Simulation summary

| crystal | functional | remark | thermochemical threshold energy at 0 K [eV] |
|---|---|---|---|
| gas-phase dissociative electron attachment e⁻ + WF5(OtBu) → WF4(OtBu) + F⁻ | ωB97M-V//ωB97X-D3(BJ) | not checked against measurements | 1.60 |